crystal & case & functional & remark & barrier along the proposed path, relative to the gas-phase reactant [eV] \\
\hline
the reaction Co(iPr-dad)2* → Co(iPr-dad)* + iPr-dad* on Co/Si-terminated CoSi(100) precovered with 2.6 CH3 per nm² & 1.56 nm² cell, iPr-dad: 1,4-diisopropyl-1,4-diazabutadiene & rev-vdW-DF2 & this method missed its lab check on clean surfaces' barriers; any barrier to entering the layer is left out; no saddle, and the path may rise further & -0.03 \\
the reaction RhF6* → RhF5* + F* on Si-terminated MnP-type RhSi(011) (axes b < a < c) precovered with 12.6 Si per nm² & 1.58 nm² cell & RPBE//rev-vdW-DF2 & the surface itself rearranges; the layer rearranges into a higher form than its reference, and a lower one may exist; the search may have missed a lower arrangement of the layer; no saddle was found on the path; further bonds break past the saddle & -6.51 \\
elementary step SiH$_2$I$_2$* → SiH$_2$I* + I* on the Si termination of NbSi$_2$(10$\bar{1}$2) at 16.9 nm⁻² Nb precoverage & slab area 1.53 × 10⁻¹⁴ cm² per cell & r²SCAN+rVV10//rev-vdW-DF2 & the same calculation in rev-vdW-DF2 missed its lab check on clean surfaces' barriers; the layer has a lower arrangement that the search missed; the surface itself rearranges; the layer rearranges into a lower form than its reference; the layer is metastable; no saddle, as the path falls straight to the products; a reactant or product has no intact minimum; further bonds break past the saddle & -1.31 \\
reaction Sc(Me-amd)Cp2* → Sc(Me-amd)(Cp)* + (Cp)* on Al/Sc-terminated Al3Sc(111) precovered with 6.9 H per nm² & 2.03 nm² cell, Me-amd: N,N'-dimethylacetamidinate & RPBE//rev-vdW-DF2 & the search may have missed a lower arrangement of the layer; the barrier may be far too high, as the top wasn't joined to the reactant; any barrier to entering the layer is left out; no saddle, as the path falls straight to the products & 1.59 \\
RuO$_4$* → RuO$_3$* + O* on CsCl-type RuSi(110), Ru/Si termination, 7.2 CH$_3$ per nm² precoverage & slab area 0.97 × 10⁻¹⁴ cm² per cell & optB88-vdW//rev-vdW-DF2 & the same calculation in rev-vdW-DF2 missed its lab check on clean surfaces' barriers; the surface itself rearranges; no saddle, and the path may rise further & -4.26 \\
the reaction MoCl5* → MoCl4* + Cl* on Mo(321) precovered with 7.2 Cl per nm² & 1.11 nm² cell & r²SCAN+rVV10//rev-vdW-DF2 & the same calculation in rev-vdW-DF2 missed its lab check on clean surfaces' barriers; the barrier may be too high, as the path starts above the reactants' lowest state; the layer rearranges into a higher form than its reference, and a lower one may exist; any barrier to entering the layer is left out; no saddle was found on the path & -3.01 \\